Computed values

- HfAlGe in Cmcm: DFT-PBEsol cell volume per atom 18 Å³/atom
- MnFe2Al3 in Cmmm, at 6 GPa: WC cell volume per atom 12 Å³/atom
- TaPd₆Sb in P4/mmm: DFT-PBEsol cell volume per atom 15 Å³/atom
- Fe₂WMoS₈ in Imm2: r²SCAN+D3(BJ) (remark: doubtful) cell volume per atom 17 Å³/atom
- In6AlSb6As in R3m, at 2 GPa: MACE-MPA-0 (machine-learned potential) cell volume per atom 33 Å³/atom
- Ba₂MoAgO₆ in C2/m: optB88-vdW cell volume per atom 15 Å³/atom
- Na₂PdI₆ in R3̄: rev-vdW-DF2 cell volume per atom 35 Å³/atom
- C₅H₄I₂OS₂ in C2/c: r²SCAN+D3(BJ) cell volume per atom 16 Å³/atom
- Ba₂Ag₄InSi₃ in P4̄m2: MS-B86bl cell volume per atom 23 Å³/atom
- InSbSeTe₂ in R3m: DFT (LDA) cell volume per atom 28 Å³/atom
- MoTiCSi in R3m, under 6 GPa: PET-OMat-S (machine-learned potential) cell volume per atom 13 Å³/atom
- Pd2NiIn in P4/mmm: DFT-HSE06 cell volume per atom 15 Å³/atom
- Al4SnSb2Se in I-42m: DFT-r2SCAN cell volume per atom 28 Å³/atom
- RbCdSbCl6 in P312, -1.2% biaxial strain in the (0001) plane: DFT-HSE06 cell volume per atom 33 Å³/atom
- KPtH₃ in P6₃/mmc: HISS cell volume per atom 15 Å³/atom
- Pt3Fe4 in I4/mmm: DFT-PBEsol cell volume per atom 13 Å³/atom